Q: What does WC give for Li3K [Fm-3m] (remark: doubtful: it includes the strain energy of another functional's geometry)?
A: The mixing enthalpy (reference states: K and Li, both in space group Im-3m) is 163.7 meV per atom.

Q: What does WC give for LiK3 [Fm-3m] (remark: doubtful: it includes the strain energy of another functional's geometry)?
A: The mixing enthalpy (reference states: K and Li, both in space group Im-3m) is 96.08 meV per atom.